crystal	space group	system	functional	remark	result
CuZn2Al	I4/mmm	(100) surface, 3.8 Å film	r2SCAN+D4	-	DOS near E_F (about ±0.2 eV) 0.489 states/eV per atom
NbWMoS6	P3m1	neutral Nb-on-Mo antisite, 36-atom cell, from the pure elements	r2SCAN+D3(BJ)	-	energy of formation -0.72 eV
CaCu2Ge (10-10)	P63/mmc	10.7 Å film	HSEsol	doubtful	DOS near E_F (about ±0.2 eV) 0.347 states/eV per atom
Ta4Al5	I4/mmm	-	r2SCAN-L	doubtful: it includes the strain energy of another functional's geometry	formation enthalpy -0.27 eV/atom